DFT (r2SCAN) predicts that TiF2 in Pnma, no. 62 has a theoretical band gap of 0.92 eV.

hybrid DFT (HSE06) predicts that K2TiO2(O2) in C2/c, no. 15 has a theoretical band gap of 5.05 eV.

hybrid DFT (HSE06) predicts that MgIn6Ti(BO3)8 in R-3, no. 148 has a theoretical band gap of 4.16 eV.

hybrid DFT (HSE06) gives Mg2S2Cl3 in P-1 a theoretical band gap of 3.15 eV.

r2SCANh predicts that Ca7CuZn8O16 in P1, no. 1 has a theoretical band gap of 2.54 eV.

DFT (PBEsol) predicts that ThTaC2 in Pnma, no. 62 has a theoretical band gap of 0.00 eV.

hybrid DFT (HSE06) predicts that RbKNaGaCl6 in P2_1, no. 4 has a theoretical band gap of 5.11 eV.

r2SCAN+rVV10 gives Cs12(HF)(SH)6(SeH)4Te in Pm a theoretical band gap of 2.80 eV.